Simulation summary

Q: What does r²SCAN+rVV10 give for CsMgI3 [P63/mmc]?
A: The ρ_calc is 4.46 g/cm^3, the decomposition energy (negative if stable) is -17 meV atom⁻¹ and the cohesion energy is 2.87 eV atom⁻¹.

Q: What does r²SCAN+rVV10 give for Ba2ZnAsN [P4/mmm]?
A: The atomic volume is 25.0 Å^3/atom.

Task: estimate the HSE06 result for RbLuO2 [R-3m].
Answer: calculated direct band gap 5.14 eV

Task: estimate the r²SCAN+rVV10 result for Li4TaO4F [C2/m].
Answer: atomic volume 8.6 Å^3/atom

Q: What does r2SCAN give for SrNi3Zn2 [P6/mmm]?
A: The net spin moment is 0.00 Bohr magnetons per atom.

Task: estimate the PBEsol result for Cu4Zn2Sc2S7 [R3m].
Answer: ρ_calc 4.50 g/cm^3 and total DOS at the Fermi energy 0.23 per eV per atom

Task: estimate the r2SCAN result for NbI2 [F-43m].
Answer: atomic volume 30.1 Å^3/atom

Task: estimate the LDA result for Ge in Si(001) (strain −3.5%, Δμ_As = −0.13 eV).
Answer: specific surface energy 0.468 J m-2, chemical potential Δμ at clearing -0.940 eV, average surface stress 1.81 N/m, distance in Δμ to the closest phase boundary 0.81 eV and energy of the segregated relative to the unsegregated state 0.00547 eV